DFT results

rev-vdW-DF2 run on AlH(CH3)2Cl* + ScCl2* → Al(CH3)2Cl* + ScHCl2* on Al3Sc(111) (Al/Sc termination) (remark: this method missed its lab check; the barrier may be too low, as DFT didn't follow the whole path; a lower minimum lies just before the saddle; the top lies below the separated reactants or products) finished: activation barrier from the separately adsorbed reactants = -0.15 eV
r²SCAN on HSE06 geometries run on InGaZnO4 (P2/m), interstitial O, Ga and Zn ordered in rows, charge +1, spin 1/2, about Cs symmetry, nucleus: O with 1 O at 1.31 Å, 1 Ga at 2.04 Å and 1 In at 2.31 Å, part of the defect and with the most spin (remark: the state is in doubt; the sign means little, as η is near 1) finished: quadrupole coupling eQVzz/h of ¹⁷O = -13.3 MHz
ωB97M-V/SMD//B3LYP-D4 run on fourth transition state in the aqueous cleavage of the Si-O bond of Si(OH)F2-OSiH3 (a cluster model of SiO2) by NH2OH (by its O), 3 further explicit waters, etchant at 1 mol/L, associative path; at this point: Si-O breaks finished: Si-O Wiberg bond order (bond to the leaving group) = 0.19, intrinsic atomic orbital charge on the central Si = 1.92 e, intrinsic atomic orbital charge on the leaving O = -0.86 e
RPBE run on Ti2Rh (I4/mmm) (remark: not checked against measurements) finished: Fermi surface area summed over both spins = 20.1 Å⁻², mean Fermi velocity = 4.41 ×10⁵ m/s, density of states at the Fermi level = 0.456 states/(eV atom)
HSE06 on r²SCAN geometries run on a-In-Zn-O (cation ratio In:Zn = 2:1), O atom (bonded to 4 In; 3.53 Å from the defect) at interstitial H (charge +1; as a hydroxyl; nearest metals Zn at 2.3 Å, In at 2.6 Å, In at 2.7 Å, In at 2.8 Å and In at 2.8 Å) (remark: such values missed their lab check; a learned potential made the glass) finished: quadrupole coupling C_Q of ¹⁷O = -2.10 MHz
ωB97X-D3(BJ) run on gaseous RuBr4⁺, doublet, cation of: ruthenium tetrabromide finished: Hirshfeld charge on the Ru atom = 0.49 e, Hirshfeld charge on each Br atom = 0.13 e, Hirshfeld spin population on the Ru atom = 0.59, Hirshfeld spin population on each Br atom = 0.10
r²SCAN-D4//ωB97X-D3(BJ) run on gas-phase DI channel e⁻ + SiClBrI → 2e⁻ + SiBrI⁺ + Cl (remark: not checked against measurements) finished: thermochemical threshold energy at 0 K = 11.88 eV
DFT-HSE06 run on C (Fd-3m), O on C's site, charge +2 (remark: from a small supercell, whose images affect the defect strongly) finished: on-site force constant of O (in any direction) = 19.2 eV/Å²
r²SCAN ΔSCF on r²SCAN+rVV10 geometries run on clean Ru(0001) surface, C atom (in C2H5Ga; bonded to 2 H, C and Ga) of reacted GaEt3 (split into C2H5Ga (on Ru) and 2 × C2H5 (on Ru)), adsorbed at an areal density of 0.99/nm² (remark: not checked against measurements; other products may be lower) finished: core-level C 1s binding-energy shift (relative to C bonded to 2 H, C and Ga in gaseous GaEt3, after adding the adsorbate-free surface's work function) = -0.67 eV, initial-state part of the C 1s shift (relative to C bonded to 2 H, C and Ga in gaseous GaEt3, after adding the adsorbate-free surface's work function) = 1.42 eV, final-state (screening) part of the C 1s shift (relative to C bonded to 2 H, C and Ga in gaseous GaEt3, after adding the adsorbate-free surface's work function) = -2.09 eV
ωB97M-V//ωB97X-D3(BJ) run on gaseous iPrCpH, name: 1-isopropylcyclopentadiene finished: vertical ionization energy = 7.99 eV, adiabatic ionization energy = 7.76 eV
DFT-r2SCAN run on S/IrAl(110), CsCl-type substrate, one adsorbed S atom per cell, in-plane cell area 101 Å² finished: mean Al-S bond length between added atoms and the substrate = 2.24 Å, mean Ir-S bond length between added atoms and the substrate = 2.40 Å
r²SCAN on r²SCAN+rVV10 geometries run on a-SiO2 functionalized with OH at 4.1 groups/nm², Si atom (in a molecule with no bond to the surface; bonded to O and 3 C) of intact adsorbed SiMe3(OEt), adsorbed at an areal density of 0.69/nm² (remark: one small patch, and a learned potential made the glass; the surface is metastable, as it has a lower form) finished: Bader charge of Si (ground state) = 2.88 e, Bader charge of Si (with the core hole, counting its charge) = 2.16 e, adsorbate's gain of Bader electrons with the core hole (which overstates the charge transfer) = 0.06
harmonic transition-state theory on rev-vdW-DF2 run on SiBr3I* → SiBr2I* + Br* on the Si-terminated tetragonal MoSi2(112) surface (remark: this method missed its lab check on barriers; an adsorbate has partly split) finished: log10 of the forward rate constant in s⁻¹ (200 °C) = 10.9, log10 of the forward rate constant in s⁻¹ (300 °C) = 11.1, log10 of the forward rate constant in s⁻¹ (400 °C) = 11.3
LAK on r²SCAN geometries run on amorphous indium gallium zinc oxide with an atomic ratio of In:Ga:Zn = 4:1:1, O atom (bonded to 2 In and 1 Ga; to 2 In and 2 Ga without the defect; 3.24 Å from the defect) at an O vacancy (charge 0; the missing O was bonded to 2 In and 1 Ga; nearest metals In at 1.6 Å, In at 1.8 Å, Ga at 2.8 Å, In at 3.2 Å and In at 3.9 Å) (remark: such values missed their lab check; a learned potential made the glass; includes a lasting rearrangement of the glass) finished: quadrupole coupling C_Q of ¹⁷O = 4.33 MHz
transition-state theory on rev-vdW-DF2//r²SCAN+rVV10 run on Cu2O(100) with 5.6 bridging OH per nm² (a model of copper's native oxide), bis(ethylcyclopentadienyl)ruthenium adsorbed on a full inhibitor layer of acetylacetone (enol) (bound by Hacac + OH* → C5H7O2* + H2O; 2.8 per nm²), less one molecule per cell,, 1.43 nm² cell, gas at 10 Pa (remark: not checked against measurements; with estimated vibrations) finished: log10 of the equilibrium fractional coverage by the intact molecule, ignoring reactions (250 °C) = -7.8
ωB97X-D3(BJ) run on gas-phase reaction RuO4 + Si(OH)(OSiH3)3 → RuO3(OSi(OSiH3)3)(OH), second reactant: a molecular model of a lone silanol; surface modeled: silica (remark: a species has a lower, rearranged form) finished: Hirshfeld charge on the Ru in the product = 1.07 e
RPBE on rescaled rev-vdW-DF2 geometries run on substitutional P at the Ni site 0.1 Å below the Ni/Si-terminated NiSi(010) surface, unit cell with b < a < c, P leaves the site during geometry optimization (remark: the same calculation in rev-vdW-DF2 missed its lab check on pure metals; metastable, as a structure with a displaced host atom lies lower) finished: substitution energy (P taken from gaseous PH3 minus 3/2 H2, Ni returned to ferromagnetic solid Ni) = 0.39 eV, segregation energy (from the like site 5.0 Å deep, negative if this site is favored) = -2.60 eV
HSE06 at r²SCAN's lattice run on diamond cubic silicon, defect pair of the Cl interstitial and a substitutional C atom, charge -1, Cs but nearly C3v symmetry, local vibrational mode: the 3rd highest of 3, mainly a stretch of Si-Cl finished: harmonic wavenumber (64-site cell, one k-point) = 575 cm-1
HSE06 on r²SCAN geometries run on amorphous indium gallium zinc oxide with an atomic ratio of In:Ga:Zn = 10:1:1, In atom (bonded to 6 O; 3.66 Å from the defect) at interstitial H (charge -1; as a hydroxyl; nearest metals In at 2.5 Å, In at 2.6 Å, In at 2.8 Å, In at 2.8 Å and Zn at 3.4 Å) (remark: such values missed their lab check, which had only other elements; a learned potential made the glass; it may ionize in a larger cell; metals trap two of the electrons, and in HSE06 such forms are almost never as stable as charge +1; the sign means little, as η is near 1) finished: quadrupole coupling C_Q of ¹¹⁵In = -212 MHz
DFT-r2SCAN run on wz-Al0.67Sc0.33N with a cation-site Ga concentration of 50%, fully relaxed, single Ga24Sc16Al8N48 SQS, single domain (remark: not checked against measurements) finished: elastic constant C11 = 291 GPa, elastic constant C12 = 140 GPa, elastic constant C13 = 123 GPa, elastic constant C33 = 234 GPa, elastic constant C44 = 83 GPa
RPBE//rev-vdW-DF2 run on CH2NC(CH3)NC + O → CHNC(CH3)NC + OH reaction with all species adsorbed on Ir(111) (remark: not checked against measurements) finished: reaction energy (each species adsorbed separately) = 0.09 eV
DFT-r2SCAN run on Al-doped layered hexagonal Ga0.75Sc0.25N (25% of cation sites, layers held flat), fully relaxed, single Ga24Sc12Al12N48 SQS finished: lattice constant a = 3.413 Å, lattice constant c = 4.470 Å
optB88-vdW//rev-vdW-DF2 run on SiH3F* ⟶ SiH2F* + H* at the Ni-terminated (100) facet of δ-phase Ni2Si (lattice constants b < a < c) (remark: not checked against measurements) finished: reaction energy (each species adsorbed separately) = -0.23 eV
DD-PBE0 on HSE06 geometries run on A-lanthanum oxide, oxygen divacancy, charge -2, spin 1, on the O site with 6 La at a mean 2.73 Å and the O site with 4 La at a mean 2.39 Å, about Cs symmetry, nucleus: La with 7 O at 2.32 to 2.74 Å, 6.64 Å from the atom with the most spin, mean of 2 alike finished: net spin on the atom (in its Voronoi cell) = 0.005 electrons